DFT results

When monoclinic ZrO₂ (space group #14) is calculated with PBE, the effective mass of electrons is 1.65 m_e.
When Ta3AlC2 (space group P63/mmc) (-3% uniaxial strain along [0001]) is calculated with PBE, the DOS within ~0.4 eV of E_F is 0.228 states/eV per atom.